cubic LaFeO3 [Pm-3m] by DFT (r2SCAN) => net magnetic moment 0.85 μB/atom; vs expt.: LaFeO3 (orthorhombic perovskite, Pnma): saturation moment per atom = 0.0088 μB (single crystal, in a saturating field, weak ferromagnetic moment of canted antiferromagnet, bulk)